{"formula": "antipolar Pbca phase of ZrO2 with La substituted on 6.25% of the cation sites and 1.56% of the O sites vacant for charge compensation", "case": "epitaxially strained to the (111) plane of the polar phase at +3% biaxial strain, in its own lowest-energy orientation, single Zr30La2O63 SQS", "xc": "DFT-LDA", "remark": "not checked against measurements", "excess energy over the monoclinic thin film [meV per formula unit]": 25.4}